GeSi2N4 [No. 11], neutral silicon-on-germanium antisite (Si_Ge), 28-site supercell by DFT-PBEsol => calculated widest gap near the Fermi level 3.651 eV, calculated gap between filled and empty levels 3.651 eV
InGa2AlO6 [No. 146] by HSE06@PBE => calculated widest gap near the Fermi level 3.979 eV, calculated gap between filled and empty levels 3.979 eV
lanarkite (Pb2SO5), lead-site indium (In_Pb) (5-fold site), 12.5% In-doped by HSE06@PBE (remark: doubtful) => calculated widest gap near the Fermi level 1.653 eV
wurtzite MgO [P63mc], N substituting for O, 4.17% N by PBEsol+D3(BJ) => calculated widest gap near the Fermi level 2.110 eV, calculated gap between filled and empty levels 0.518 eV; vs measured: undoped MgO (rock-salt, Fm-3m): band gap 8.0 eV (approximate value)